Simulation summary

formula	space group	system	method	remark	result
gaseous MgFCl	-	name: chlorofluoromagnesium	r2SCAN-D4//ωB97X-D3(BJ)	this method's mean absolute error is over its lab check's limit	first vertical ionization energy 11.45 eV
H-covered (0001) surface of Al₀.₂₅Ga₀.₇₅N	-	reaction H* + H* → H2(g) (recombinative desorption) at two neighbouring top atoms (Ga-H and Ga-H), 3/4 ML H, 1.04 nm² supercell	HSE06-D3(BJ)//r2SCAN+rVV10	not checked against measurements; one random arrangement of the alloy	reaction energy ΔEr to the isolated products 2.56 eV; surface reaction energy excluding product desorption 2.28 eV; energy cost of desorbing the gaseous product from the surface 0.28 eV
Si₂Ge≡Si• defect at a HfO₂/SiO₂ dielectric on Si₀.₇₅Ge₀.₂₅(001) pseudomorphic to Si	-	0.4 Å into the Si0.75Ge0.25 from interface 1, the upper (001) face of Si0.75Ge0.25 against SiO2, total charge 0, reaction: among the atoms of Si• + HF, a step that breaks Ge-Si, Hf-F and O-H and forms Si-F and Si-H	LC-ωPBE	one path at one site in one model; a more direct path may be much lower; not checked against measurements	Ea,fwd 3.10 eV; reverse activation energy 2.14 eV
an O vacancy near the interface of HfO2/SiO2 on Si(001)	-	0.3 Å into the Si from interface 1, the upper (001) face of Si against SiO2, total charge 0, reaction: Si-Si + HF → Si-F + H-Si	RPBE + transition-state theory with a kT/h prefactor	one path at one site in one model; not checked against measurements	lg(kf/s⁻¹), ZPE-corrected, at 125 °C 1.2; lg(kf/s⁻¹), ZPE-corrected, at 400 °C 6.2; log10(k_reverse [s⁻¹]) at 125 °C, incl. ZPE -5.8; log10(k_reverse [s⁻¹]) at 400 °C, incl. ZPE 2.1
non-crystalline In-Ga oxide of metal composition In:Ga = 1:1	-	Ga atom (with a share of the trapped electrons; neighbours O at 1.88, 1.90 and 1.96 Å; nearest metal Ga at 2.43 Å; 3.1 Å from the defect) at interstitial H (charge -1; as a hydroxyl; nearest metals Ga at 2.4 Å, In at 2.6 Å, Ga at 2.9 Å, Ga at 3.0 Å and Ga at 3.1 Å)	HSE06 on r2SCAN geometries	such values missed their lab check; a learned potential made the glass; metals trap two of the electrons, and in HSE06 such forms are almost never as stable as charge +1; includes a lasting rearrangement of the glass	C_Q(⁷¹Ga) -30.9 MHz; quadrupolar asymmetry 0.26
reaction Ti(NH3)CpCl3* → Ti(NH2)CpCl3* + H* on N/Ti-terminated TiN(100)	-	-	rev-vdW-DF2	this method puts whole depositions too far uphill	reaction energy at infinite separation of the adsorbed species -0.40 eV
tungstenite (tungsten(IV) sulfide)	#194	Ni(W) center	r2SCAN+rVV10	a lower state may be missing	unpaired electron count at charge -1 1; local magnetic moment on the Ni atom in charge state -1, within its PAW sphere 0.08 μB
Si(001)-2×1 surface without adsorbates	-	band of the antisymmetric C-H stretch of CH3 bonded to Si (2 modes per cell) at the reacting site after the step SiH3CH3(g) → SiH2CH3* + H* (at neighbouring atoms of two dimers in one row (bare Ge and bare Ge)), slab model with a cell area of 2.4 nm²	GGA-PBEsol	the product may have lower forms	harmonic freq. (intensity-weighted avg.) 3033 cm-1